Calculated properties

Q: What does BEEF-vdW give for stannite CdCu2SnTe4 (+2.4% biaxial strain parallel to (110), zero out-of-plane strain)?
A: The E_strain is 9.541 meV atom⁻¹ and the mean in-plane stress σ∥ (positive = tensile) is 1.924 GPa.